the aqueous oxidation of the Si-H bond of Si(SiH3)(OH)2-H (a cluster model of silicon) by HO2⁻, 3 further explicit waters, etchant at 1 mol/L, multistep oxidation
functional: ωB97M-V/SMD//B3LYP-D4
remark: this method missed its lab check
gas-phase electronic component of the free-energy barrier at 25 °C: 66.9 kJ mol⁻¹
continuum solvation component of the Gibbs free energy barrier at 25 °C: -3.2 kJ mol⁻¹
ΔZPE‡ at 25 °C: -5.7 kJ mol⁻¹
thermal contribution to the activation enthalpy (excluding zero-point energy) at 25 °C: -1.8 kJ mol⁻¹
entropic contribution (−TΔS‡) to the Gibbs free energy of activation at 25 °C: 7.7 kJ mol⁻¹

hydrolysis of SiH$_{2}$(GeH$_{3}$)–GeH$_{3}$ (a cluster mimicking SiGe) at the Si–Ge bond promoted by H$_{3}$PO$_{4}$(aq), 3 further explicit waters, etchant at 1 mol/L, direct path with no adduct
functional: ωB97M-V/SMD//B3LYP-D4
remark: this method missed its lab check; ωB97M-V's barriers for Ge and SiGe are far above those from measured etch rates
gas-phase electronic component of the free-energy barrier at 25 °C: 141.5 kJ mol⁻¹
continuum solvation component of the Gibbs free energy barrier at 25 °C: -53.8 kJ mol⁻¹
ΔZPE‡ at 25 °C: -7.2 kJ mol⁻¹
thermal contribution to the activation enthalpy (excluding zero-point energy) at 25 °C: 0.9 kJ mol⁻¹
entropic contribution (−TΔS‡) to the Gibbs free energy of activation at 25 °C: 51.8 kJ mol⁻¹

the aqueous cleavage of the Si-O bond of Si(OSiH3)F2-OSiH3 (a cluster model of SiO2) by HF, 2 further explicit waters, etchant at 1 mol/L, associative path
functional: ωB97M-V/SMD//B3LYP-D4
remark: this method missed its lab check; rough, as its top isn't a saddle
gas-phase electronic component of the free-energy barrier at 25 °C: -6.0 kJ mol⁻¹
continuum solvation component of the Gibbs free energy barrier at 25 °C: -27.4 kJ mol⁻¹
ΔZPE‡ at 25 °C: 16.4 kJ mol⁻¹
thermal contribution to the activation enthalpy (excluding zero-point energy) at 25 °C: -5.6 kJ mol⁻¹
entropic contribution (−TΔS‡) to the Gibbs free energy of activation at 25 °C: 65.1 kJ mol⁻¹

Ge(GeH$_{3}$)(OH)$_{2}$-GeH$_{3}$ + HF reaction in water (Ge-Ge cleavage, Ge cluster model), 3 further explicit waters, etchant at 1 mol/L, associative path
functional: ωB97M-V/SMD//B3LYP-D4
remark: this method missed its lab check; ωB97M-V's barriers for Ge and SiGe are far above those from measured etch rates
gas-phase electronic component of the free-energy barrier at 25 °C: 94.5 kJ mol⁻¹
continuum solvation component of the Gibbs free energy barrier at 25 °C: -2.8 kJ mol⁻¹
ΔZPE‡ at 25 °C: -10.7 kJ mol⁻¹
thermal contribution to the activation enthalpy (excluding zero-point energy) at 25 °C: 0.1 kJ mol⁻¹
entropic contribution (−TΔS‡) to the Gibbs free energy of activation at 25 °C: 49.3 kJ mol⁻¹

HF$_{2}$⁻-mediated Ge–Ge scission of GeH(SiH$_{3}$)$_{2}$-GeH$_{3}$ (a cluster representing SiGe) in aqueous medium, 3 further explicit waters, etchant at 1 mol/L, direct path with no adduct
functional: ωB97M-V/SMD//B3LYP-D4
remark: this method missed its lab check; ωB97M-V's barriers for Ge and SiGe are far above those from measured etch rates
gas-phase electronic component of the free-energy barrier at 25 °C: 94.8 kJ mol⁻¹
continuum solvation component of the Gibbs free energy barrier at 25 °C: 25.9 kJ mol⁻¹
ΔZPE‡ at 25 °C: -2.6 kJ mol⁻¹
thermal contribution to the activation enthalpy (excluding zero-point energy) at 25 °C: 6.7 kJ mol⁻¹
entropic contribution (−TΔS‡) to the Gibbs free energy of activation at 25 °C: 36.7 kJ mol⁻¹

aqueous cleavage of the Si-O bond of Si(OSiH3)2(SiH3)-OSiH3 (a cluster model of silicon's native oxide) by water (helped by H3PO4), 3 further explicit waters, etchant at 1 mol/L, direct path with no adduct
functional: ωB97M-V/SMD//B3LYP-D4
remark: this method missed its lab check
gas-phase electronic component of the free-energy barrier at 25 °C: 32.8 kJ mol⁻¹
continuum solvation component of the Gibbs free energy barrier at 25 °C: -5.3 kJ mol⁻¹
ΔZPE‡ at 25 °C: 2.6 kJ mol⁻¹
thermal contribution to the activation enthalpy (excluding zero-point energy) at 25 °C: -4.1 kJ mol⁻¹
entropic contribution (−TΔS‡) to the Gibbs free energy of activation at 25 °C: 70.8 kJ mol⁻¹

H$_{2}$O$_{2}$-induced oxidation in water of the Ge–Si linkage in a Ge(SiH$_{3}$)(OH)$_{2}$–SiH$_{3}$ cluster representing SiGe, 4 further explicit waters, etchant at 1 mol/L, multistep oxidation
functional: ωB97M-V/SMD//B3LYP-D4
remark: this method missed its lab check; ωB97M-V's barriers for Ge and SiGe are far above those from measured etch rates
gas-phase electronic component of the free-energy barrier at 25 °C: 19.6 kJ mol⁻¹
continuum solvation component of the Gibbs free energy barrier at 25 °C: 17.1 kJ mol⁻¹
ΔZPE‡ at 25 °C: 2.4 kJ mol⁻¹
thermal contribution to the activation enthalpy (excluding zero-point energy) at 25 °C: -0.4 kJ mol⁻¹
entropic contribution (−TΔS‡) to the Gibbs free energy of activation at 25 °C: 54.0 kJ mol⁻¹

B–O bond scission via acidic hydrolysis with H$_{3}$O⁺(aq) in the B(OH)F–OSi(OH)$_{3}$ cluster model of borosilicate glass, 3 further explicit waters, etchant at 1 mol/L, associative path
functional: ωB97M-V/SMD//B3LYP-D4
remark: this method missed its lab check; probably too high, as the hydronium must stay beside the bond
gas-phase electronic component of the free-energy barrier at 25 °C: -42.4 kJ mol⁻¹
continuum solvation component of the Gibbs free energy barrier at 25 °C: 24.0 kJ mol⁻¹
ΔZPE‡ at 25 °C: 14.2 kJ mol⁻¹
thermal contribution to the activation enthalpy (excluding zero-point energy) at 25 °C: -7.2 kJ mol⁻¹
entropic contribution (−TΔS‡) to the Gibbs free energy of activation at 25 °C: 69.9 kJ mol⁻¹

aqueous cleavage of the Ge-O bond of Ge(OH)3-OSi(OH)3 (a cluster model of SiGe's oxide) by H2O2 (keeping its O-O bond), 3 further explicit waters, etchant at 1 mol/L, associative path
functional: ωB97M-V/SMD//B3LYP-D4
remark: this method missed its lab check
gas-phase electronic component of the free-energy barrier at 25 °C: -56.6 kJ mol⁻¹
continuum solvation component of the Gibbs free energy barrier at 25 °C: 38.1 kJ mol⁻¹
ΔZPE‡ at 25 °C: 10.1 kJ mol⁻¹
thermal contribution to the activation enthalpy (excluding zero-point energy) at 25 °C: -3.5 kJ mol⁻¹
entropic contribution (−TΔS‡) to the Gibbs free energy of activation at 25 °C: 62.8 kJ mol⁻¹

breaking of the Si-N bond of the SiN_x model cluster Si(NH$_{2}$)(OH)$_{2}$-NH$_{2}$ by the HF/H$_{3}$O⁺ pair in water, 3 further explicit waters, etchant at 1 mol/L, its parts already together, associative path
functional: ωB97M-V/SMD//B3LYP-D4
remark: this method missed its lab check; ωB97M-V's Si-N barriers are far below those from measured etch rates
gas-phase electronic component of the free-energy barrier at 25 °C: 106.2 kJ mol⁻¹
continuum solvation component of the Gibbs free energy barrier at 25 °C: -39.7 kJ mol⁻¹
ΔZPE‡ at 25 °C: -15.2 kJ mol⁻¹
thermal contribution to the activation enthalpy (excluding zero-point energy) at 25 °C: 2.5 kJ mol⁻¹
entropic contribution (−TΔS‡) to the Gibbs free energy of activation at 25 °C: -5.5 kJ mol⁻¹

aqueous Si(OH)$_{3}$-OGe(OH)$_{3}$ + H$_{3}$PO$_{4}$ reaction (Si–O cleavage, SiGe oxide cluster model), 3 further explicit waters, etchant at 1 mol/L, associative path
functional: ωB97M-V/SMD//B3LYP-D4
remark: this method missed its lab check
gas-phase electronic component of the free-energy barrier at 25 °C: -122.0 kJ mol⁻¹
continuum solvation component of the Gibbs free energy barrier at 25 °C: 98.4 kJ mol⁻¹
ΔZPE‡ at 25 °C: 16.3 kJ mol⁻¹
thermal contribution to the activation enthalpy (excluding zero-point energy) at 25 °C: -8.5 kJ mol⁻¹
entropic contribution (−TΔS‡) to the Gibbs free energy of activation at 25 °C: 77.4 kJ mol⁻¹

HF-promoted Si–O hydrolysis in water of Si(OSiH$_{3}$)$_{2}$(CH$_{3}$)-OSiH$_{3}$ (a cluster model of low-k organosilicate glass), 3 further explicit waters, etchant at 1 mol/L, direct path with no adduct
functional: ωB97M-V/SMD//B3LYP-D4
remark: this method missed its lab check
gas-phase electronic component of the free-energy barrier at 25 °C: 66.8 kJ mol⁻¹
continuum solvation component of the Gibbs free energy barrier at 25 °C: -26.4 kJ mol⁻¹
ΔZPE‡ at 25 °C: 0.9 kJ mol⁻¹
thermal contribution to the activation enthalpy (excluding zero-point energy) at 25 °C: -5.0 kJ mol⁻¹
entropic contribution (−TΔS‡) to the Gibbs free energy of activation at 25 °C: 68.7 kJ mol⁻¹

aqueous cleavage of the Sn-O bond of Sn(OH)3-OGa(OH)2(H2O) (a cluster model of an oxide of In, Ga, Zn or Sn, such as IGZO or ITO) by F⁻, 3 further explicit waters, etchant at 1 mol/L, a path on which the metal first binds the new group
functional: ωB97M-V/SMD//B3LYP-D4
remark: this method missed its lab check; the metal has fewer neighbors than in many solids, so may react far more easily than its film; the metal may hold too few waters; ωB97M-V's barriers on metals are below measured ones; forms with a further bridge, which can be much lower, were left out
gas-phase electronic component of the free-energy barrier at 25 °C: 73.4 kJ mol⁻¹
continuum solvation component of the Gibbs free energy barrier at 25 °C: -27.5 kJ mol⁻¹
ΔZPE‡ at 25 °C: -0.1 kJ mol⁻¹
thermal contribution to the activation enthalpy (excluding zero-point energy) at 25 °C: -2.2 kJ mol⁻¹
entropic contribution (−TΔS‡) to the Gibbs free energy of activation at 25 °C: 3.7 kJ mol⁻¹

splitting of Si(OH)$_{3}$-OH at its Si-O bond by H$_{2}$F$_{3}$⁻ dissolved in water, 3 further explicit waters, etchant at 1 mol/L, associative path
functional: ωB97M-V/SMD//B3LYP-D4
remark: this method missed its lab check
gas-phase electronic component of the free-energy barrier at 25 °C: -29.6 kJ mol⁻¹
continuum solvation component of the Gibbs free energy barrier at 25 °C: 19.2 kJ mol⁻¹
ΔZPE‡ at 25 °C: 7.8 kJ mol⁻¹
thermal contribution to the activation enthalpy (excluding zero-point energy) at 25 °C: 2.9 kJ mol⁻¹
entropic contribution (−TΔS‡) to the Gibbs free energy of activation at 25 °C: 45.4 kJ mol⁻¹

Si–N bond cleavage by F⁻ in the silicon nitride cluster model Si(OH)$_{3}$-NHSiH$_{3}$ in aqueous solution, 1 further explicit water, etchant at 1 mol/L, associative path
functional: ωB97M-V/SMD//B3LYP-D4
remark: this method missed its lab check; with so few waters the separated reactants lie too high, so the etchant seems too reactive; ωB97M-V's Si-N barriers are far below those from measured etch rates
gas-phase electronic component of the free-energy barrier at 25 °C: 75.0 kJ mol⁻¹
continuum solvation component of the Gibbs free energy barrier at 25 °C: -31.6 kJ mol⁻¹
ΔZPE‡ at 25 °C: 0.4 kJ mol⁻¹
thermal contribution to the activation enthalpy (excluding zero-point energy) at 25 °C: -3.0 kJ mol⁻¹
entropic contribution (−TΔS‡) to the Gibbs free energy of activation at 25 °C: 6.9 kJ mol⁻¹

Ge-O scission by HCl (aqueous, Ge cluster model GeH(GeH$_{3}$)$_{2}$-OH), 3 further explicit waters, etchant at 1 mol/L, its parts already together, associative path
functional: ωB97M-V/SMD//B3LYP-D4
remark: this method missed its lab check
gas-phase electronic component of the free-energy barrier at 25 °C: -43.3 kJ mol⁻¹
continuum solvation component of the Gibbs free energy barrier at 25 °C: 13.7 kJ mol⁻¹
ΔZPE‡ at 25 °C: -1.7 kJ mol⁻¹
thermal contribution to the activation enthalpy (excluding zero-point energy) at 25 °C: 2.1 kJ mol⁻¹
entropic contribution (−TΔS‡) to the Gibbs free energy of activation at 25 °C: 48.8 kJ mol⁻¹

aqueous-phase Si–O bond-breaking reaction between HF and Si(OH)$_{3}$-OH, no further explicit waters, etchant at 1 mol/L, associative path
functional: ωB97M-V/SMD//B3LYP-D4
remark: this method missed its lab check
gas-phase electronic component of the free-energy barrier at 25 °C: 53.5 kJ mol⁻¹
continuum solvation component of the Gibbs free energy barrier at 25 °C: 0.3 kJ mol⁻¹
ΔZPE‡ at 25 °C: 9.1 kJ mol⁻¹
thermal contribution to the activation enthalpy (excluding zero-point energy) at 25 °C: -3.8 kJ mol⁻¹
entropic contribution (−TΔS‡) to the Gibbs free energy of activation at 25 °C: 35.2 kJ mol⁻¹

HF-assisted H$_{2}$O$_{2}$ oxidation of the Si-Si bond of the Si model cluster Si(SiH$_{3}$)$_{2}$(OH)-SiH$_{3}$ in aqueous solution, 3 further explicit waters, etchant at 1 mol/L, its parts already together, one-step oxidation
functional: ωB97M-V/SMD//B3LYP-D4
remark: this method missed its lab check
gas-phase electronic component of the free-energy barrier at 25 °C: 24.4 kJ mol⁻¹
continuum solvation component of the Gibbs free energy barrier at 25 °C: 20.7 kJ mol⁻¹
ΔZPE‡ at 25 °C: 1.8 kJ mol⁻¹
thermal contribution to the activation enthalpy (excluding zero-point energy) at 25 °C: -1.4 kJ mol⁻¹
entropic contribution (−TΔS‡) to the Gibbs free energy of activation at 25 °C: 57.9 kJ mol⁻¹

cleavage of the W–O bond by aqueous OH⁻ in the WO$_{2}$(OH)-OWO$_{2}$OH cluster model of WO$_{3}$, no further explicit waters, etchant at 1 mol/L, hydrolysis
functional: ωB97M-V/SMD//B3LYP-D4
remark: this method missed its lab check; the metal has fewer neighbors than in many solids, so may react far more easily than its film; the metal may hold too few waters; with so few waters the separated reactants lie too high, so the etchant seems too reactive; ωB97M-V's barriers on metals are below measured ones; forms with a further bridge, which can be much lower, were left out
gas-phase electronic component of the free-energy barrier at 25 °C: -17.9 kJ mol⁻¹
continuum solvation component of the Gibbs free energy barrier at 25 °C: 32.4 kJ mol⁻¹
ΔZPE‡ at 25 °C: -2.6 kJ mol⁻¹
thermal contribution to the activation enthalpy (excluding zero-point energy) at 25 °C: -2.5 kJ mol⁻¹
entropic contribution (−TΔS‡) to the Gibbs free energy of activation at 25 °C: 7.0 kJ mol⁻¹

cleavage of the Ge–O bond by aqueous OH⁻ in the Ge(OH)F$_{2}$-OGe(OH)$_{3}$ cluster model of GeO$_{2}$, 3 further explicit waters, etchant at 1 mol/L, associative path
functional: ωB97M-V/SMD//B3LYP-D4
remark: this method missed its lab check
gas-phase electronic component of the free-energy barrier at 25 °C: 68.5 kJ mol⁻¹
continuum solvation component of the Gibbs free energy barrier at 25 °C: -5.1 kJ mol⁻¹
ΔZPE‡ at 25 °C: -9.8 kJ mol⁻¹
thermal contribution to the activation enthalpy (excluding zero-point energy) at 25 °C: -4.4 kJ mol⁻¹
entropic contribution (−TΔS‡) to the Gibbs free energy of activation at 25 °C: 10.3 kJ mol⁻¹

H$_{3}$O⁺-mediated In–O bond hydrolysis in In(OH)F(H$_{2}$O)–OIn(OH)$_{2}$(H$_{2}$O) (In$_{2}$O$_{3}$ cluster model) in aqueous solution, 3 further explicit waters, etchant at 1 mol/L, hydrolysis
functional: ωB97M-V/SMD//B3LYP-D4
remark: this method missed its lab check; the metal has fewer neighbors than in many solids, so may react far more easily than its film; the metal may hold too few waters; ωB97M-V's barriers on metals are below measured ones; forms with a further bridge, which can be much lower, were left out
gas-phase electronic component of the free-energy barrier at 25 °C: 80.4 kJ mol⁻¹
continuum solvation component of the Gibbs free energy barrier at 25 °C: -23.3 kJ mol⁻¹
ΔZPE‡ at 25 °C: -2.9 kJ mol⁻¹
thermal contribution to the activation enthalpy (excluding zero-point energy) at 25 °C: -4.7 kJ mol⁻¹
entropic contribution (−TΔS‡) to the Gibbs free energy of activation at 25 °C: 9.3 kJ mol⁻¹

aqueous cleavage of the Si-O bond of SiF2-O in the ring SiF2O(SiH2O)3 (a cluster model of SiO2) by HF2⁻, 3 further explicit waters, etchant at 1 mol/L, associative path
functional: ωB97M-V/SMD//B3LYP-D4
remark: this method missed its lab check
gas-phase electronic component of the free-energy barrier at 25 °C: 73.9 kJ mol⁻¹
continuum solvation component of the Gibbs free energy barrier at 25 °C: -48.8 kJ mol⁻¹
ΔZPE‡ at 25 °C: -4.0 kJ mol⁻¹
thermal contribution to the activation enthalpy (excluding zero-point energy) at 25 °C: -2.9 kJ mol⁻¹
entropic contribution (−TΔS‡) to the Gibbs free energy of activation at 25 °C: 5.9 kJ mol⁻¹

the aqueous cleavage of the Si-O bond of Si(CH3)3-OSiH3 (a cluster model of a low-k organosilicate) by water (helped by H2PO4⁻), 3 further explicit waters, etchant at 1 mol/L, direct path with no adduct
functional: ωB97M-V/SMD//B3LYP-D4
remark: this method missed its lab check
gas-phase electronic component of the free-energy barrier at 25 °C: 211.7 kJ mol⁻¹
continuum solvation component of the Gibbs free energy barrier at 25 °C: -128.4 kJ mol⁻¹
ΔZPE‡ at 25 °C: -2.5 kJ mol⁻¹
thermal contribution to the activation enthalpy (excluding zero-point energy) at 25 °C: 4.1 kJ mol⁻¹
entropic contribution (−TΔS‡) to the Gibbs free energy of activation at 25 °C: 43.8 kJ mol⁻¹

cleavage of the Y–O bond by aqueous OH⁻ in the YCl$_{2}$(H$_{2}$O)-OY(OH)$_{2}$(H$_{2}$O) cluster model of Y$_{2}$O$_{3}$, 3 further explicit waters, etchant at 1 mol/L, hydrolysis
functional: ωB97M-V/SMD//B3LYP-D4
remark: this method missed its lab check; rough, as its top isn't a saddle; the metal has fewer neighbors than in many solids, so may react far more easily than its film; the metal may hold too few waters; ωB97M-V's barriers on metals are below measured ones; forms with a further bridge, which can be much lower, were left out
gas-phase electronic component of the free-energy barrier at 25 °C: 44.3 kJ mol⁻¹
continuum solvation component of the Gibbs free energy barrier at 25 °C: 7.1 kJ mol⁻¹
ΔZPE‡ at 25 °C: 3.2 kJ mol⁻¹
thermal contribution to the activation enthalpy (excluding zero-point energy) at 25 °C: -2.2 kJ mol⁻¹
entropic contribution (−TΔS‡) to the Gibbs free energy of activation at 25 °C: 4.2 kJ mol⁻¹